{"formula": "Sn3TeSe3", "sg": "P21/m, #11", "case": "(100) surface, thickness t = 8.8 Å", "xc": "DFT (PBEsol)", "E_vac − E_F [eV]": 4.90}
{"formula": "chalcopyrite CdSnAs2", "sg": "I-42d", "xc": "DFT (LDA)", "calculated occupied-unoccupied gap [eV]": 0.000}
{"formula": "Ag2Al", "sg": "P21/m, #11", "case": "(010) surface, thickness t = 7.5 Å", "xc": "DFT (LDA)", "E_vac − E_F [eV]": 4.52}
{"formula": "Al3AsSb2", "sg": "P63mc, #186", "xc": "PET-MAD-S 1.6 (machine-learned potential)", "remark": "without LO-TO splitting", "highest-frequency Γ mode without LO–TO splitting [cm⁻¹]": 355}